Computed values

## Ba2NbMoN5 in Cmc2_1
HSE06 results
calculated band gap: 2.5 eV

## Tl3GdP2S8 in P2_1
r²SCAN+rVV10 results
local magnetic moment on Gd: 6.98 μB